Simulation summary

Within optPBE-vdW, antimony incorporated on the arsenic sublattice (site 2 of 2) in monoclinic Sc5As4Se [C2/m, #12] (1 of 12 replaced) is found to have a density of electronic states g(E) within roughly 0.4 eV on either side of the Fermi level of 0.255 states/eV per atom.
Within r²SCAN+D3(BJ), a neutral vacant scandium site (site 1 of 2) in monoclinic Y2Sc3GaN6 [C2/m, #12] (36-atom supercell, elemental reference states) (remark: doubtful: it includes the strain energy of another functional's geometry) is found to have a defect formation enthalpy ΔHf of 8.89 eV.
orthorhombic W5Sn [Cmmm, #65] was studied in r²SCAN, where its formation energy per atom equals 0.35 eV atom⁻¹.
Within r²SCAN, a (001)-oriented surface of tetragonal NiAu8 [I4/mmm, #139] (8.0 Å slab) (remark: doubtful: it includes the strain energy of another functional's geometry) is found to have a surface formation energy of 1.10 J m-2.